DFT results

With DFT-HSE06, we obtain for CsGa3 [I-4m2] a theoretical VBM–CBM gap of 0.47 eV.
With r2SCAN+U, we obtain for RbTlMnF5 [Pmmm] a theoretical VBM–CBM gap of 2.24 eV.
With DFT-PBE, we obtain for LiMgGe [P-62m] a theoretical VBM–CBM gap of 0.00 eV.
With an optimally tuned hybrid with spin-orbit coupling, we obtain for KAu3S2 [P-3m1] a theoretical VBM–CBM gap of 2.40 eV.